binary-encounter-Bethe (BEB) theory on G0W0 levels//ωB97X-D3(BJ) predicts that gaseous AsOBr (name: bromooxoarsenic) (remark: not checked against measurements) has a total electron-impact ionization cross section at 100 eV of 8.85 Å², a total electron-impact ionization cross section at 200 eV of 6.88 Å², a total electron-impact ionization cross section at 500 eV of 3.97 Å² and a total electron-impact ionization cross section at 1000 eV of 2.38 Å².
binary-encounter-Bethe (BEB) theory on G0W0 levels//ωB97X-D3(BJ) gives gaseous Mg(O2CH)2 (name: bis(formato)magnesium) (remark: not checked against measurements) a total electron-impact ionization cross section at 100 eV of 11.8 Å², a total electron-impact ionization cross section at 200 eV of 10.1 Å², a total electron-impact ionization cross section at 500 eV of 6.25 Å² and a total electron-impact ionization cross section at 1000 eV of 3.88 Å².
binary-encounter-Bethe (BEB) theory on G0W0 levels//ωB97X-D3(BJ) gives gaseous SnOCl (name: chlorooxotin) (remark: not checked against measurements) a total electron-impact ionization cross section at 100 eV of 8.54 Å², a total electron-impact ionization cross section at 200 eV of 6.63 Å², a total electron-impact ionization cross section at 500 eV of 3.82 Å² and a total electron-impact ionization cross section at 1000 eV of 2.30 Å².
binary-encounter-Bethe (BEB) theory on G0W0 levels//ωB97X-D3(BJ) predicts that gaseous SiF2Br2 (name: dibromodifluorosilane) (remark: not checked against measurements) has a total electron-impact ionization cross section at 100 eV of 11.8 Å², a total electron-impact ionization cross section at 200 eV of 9.51 Å², a total electron-impact ionization cross section at 500 eV of 5.68 Å² and a total electron-impact ionization cross section at 1000 eV of 3.47 Å².
binary-encounter-Bethe (BEB) theory on G0W0 levels//ωB97X-D3(BJ) predicts that gaseous BMe(OMe)2 (name: dimethoxy(methyl)borane) (remark: not checked against measurements) has a total electron-impact ionization cross section at 100 eV of 14.1 Å², a total electron-impact ionization cross section at 200 eV of 11.5 Å², a total electron-impact ionization cross section at 500 eV of 6.89 Å² and a total electron-impact ionization cross section at 1000 eV of 4.21 Å².
binary-encounter-Bethe (BEB) theory on G0W0 levels//ωB97X-D3(BJ) gives gaseous NCl (name: nitrogen monochloride) (remark: not checked against measurements) a total electron-impact ionization cross section at 100 eV of 4.76 Å², a total electron-impact ionization cross section at 200 eV of 3.83 Å², a total electron-impact ionization cross section at 500 eV of 2.27 Å² and a total electron-impact ionization cross section at 1000 eV of 1.38 Å².